Calculated properties

With HSE06 ΔSCF on r2SCAN geometries, we obtain for W$_\text{In}$–O$_\text{i}$ in bixbyite diindium trioxide (charge +1, on the In site with 6 O at 2.13 to 2.23 Å, atom: O with 1 W at 1.84 Å, 2 In at 2.20 to 2.32 Å and 2 O at 2.32 to 2.39 Å, part of the defect) (remark: such values missed their lab check) an O 1s BE shift vs. pristine crystal of 0.36 eV. With harmonic transition-state theory on r2SCAN+rVV10//rev-vdW-DF2, we obtain for loss of one H atom from adsorbed CH$_{3}$CH(CH$_{2}$)CH$_{3}$ to the surface, forming CH$_{3}$C(CH$_{2}$)CH$_{3}$* and H*, on Al-terminated CuAl$_{2}$(001) (θ phase) (remark: the same calculation in rev-vdW-DF2 missed its lab check on barriers) a log10(k$_{f}$/s⁻¹) at 200 °C of 4.0, a log10(k$_{f}$/s⁻¹) at 300 °C of 5.6, a log10(k$_{f}$/s⁻¹) at 400 °C of 6.7 and a log10 k$_{b}$ (s⁻¹ per site, unit coverages) at 300 °C of 6.5. With r2SCAN, we obtain for strontium titanium trioxide (SrTiO$_{3}$) (Pm$\bar{3}$m) (Pm-3m perovskite, shear plane (001), shear direction [100], all other stresses zero) (remark: not checked against measurements; in r2SCAN the structure is unstable, or nearly so, even before it's strained; earlier instabilities weren't tested) a shear strain (engineering) at peak stress of 31.5 %. With DD-r2SCAN, we obtain for Vac$_\text{O}$–Vac$_\text{Zn}$ in zinc monoxide (ZnO) (most stable geometry for each charge state) (remark: not checked against measurements) an algebraically smallest eigenvalue of P$_{ij}$, the elastic dipole tensor, in the +1 charge state with E$_{F}$ at the valence-band edge (positive if the crystal expands) of 9.1 eV, an intermediate principal value of the force dipole tensor (elastic dipole, positive for dilation of the crystal) in the +1 charge state, E$_{F}$ at the valence band top of 10.6 eV and a largest principal value of the elastic dipole tensor in charge state +1 with the Fermi level at the VBM (positive for lattice expansion) of 12.2 eV. Calculations on the gas-phase reaction Cu(Me-amd) → CuH + CH3NC(CH3)NCH2 (Me-amd: N,N'-dimethylacetamidinate) with transition-state theory on PBE0-D3(BJ) with Lindemann falloff (remark: the same calculation in ωB97M-V missed its lab check on main-group rates; the saddle lies below the separated products) yield a decadic logarithm of the maximum rate coefficient in s⁻¹ at 300 °C in 100 Pa of N$_{2}$ of 2.1. Calculations on the gas-phase reaction CH3CH2OH + Si(OCH3)(OSiH3)3 → Si(OH)(OSiH3)3 + CH3CH2OCH3 (second reactant: a molecular model of a methoxy group; surface modeled: silica) with r2SCAN-D4//ωB97X-D3(BJ) (remark: not checked against measurements) yield a singlet TS enthalpy relative to isolated reactants (T = 298 K) of 239.0 kJ/mol. Calculations on a single Ta_Mo defect on a site 0.7 Å under the stepped (321) surface of Mo with rev-vdW-DF2 (remark: this method missed its lab check on pure metals) yield a substitution energy of Ta for Mo relative to bulk Ta and bulk Mo of -0.47 eV and an impurity segregation energy, E(this site) − E(same site type 4.0 Å deep) of 0.03 eV. With r2SCAN+rVV10//rev-vdW-DF2, we obtain for the loss of one Cl atom from adsorbed Zn(C$_{2}$H$_{5}$)Cl to the Ir(111) surface, leaving Zn(C$_{2}$H$_{5}$)* and Cl* (remark: the same calculation in rev-vdW-DF2 missed its lab check; a bond is so stretched that an adsorbate may be little more than its pieces) an activation barrier relative to the adsorbed reactant of 0.06 eV.